1. HfF4(100), top Hf atom (originally bonded to 6 F) carrying 1 py (py = pyridine), 1.52 nm^2 surface supercell: r2SCAN+rVV10 Bader charge q of the hafnium atom 2.90 e, summed ligand Bader charge 0.17 e, outward displacement Δz of the hafnium atom 0.07 Å, shortest Hf-surface bond distance, d_min 2.06 Å, number of bonds still linking the Hf atom to the surface 5